Computed values

Crystal  Space group  Case  Method  Result
HPbSeCl  C2/m  +1.5% (001) biaxial strain  r²SCAN  calculated energy gap 2.1 eV
NbAu6Ga  P4/mmm  -  HSE  density of states within about 0.2 eV of the Fermi energy 0.573 states/eV per atom